Calculated properties

low-density amorphous InGaZnO4 (5.53 g/cm³), O atom (neighbours Ga at 1.83 Å (which has 4 O), Zn at 2.00 Å (5 O), In at 2.12 Å (4 O); 2.41 Å from the defect) at an O vacancy holding one H (charge 0; as H on metal; the missing O was bonded to 1 In and 2 Ga; nearest metals Ga at 1.7 Å, In at 2.3 Å, Ga at 2.5 Å, Ga at 3.5 Å and Zn at 3.6 Å)
functional: DFT (r2SCAN)
remark: a learned potential made the glass; it may ionize in a larger cell; this form is never the stable one in HSE06
site-projected s spin magnetisation (PAW sphere): 0.006 electrons
p-electron spin moment of the atom within its PAW sphere: 0.050 electrons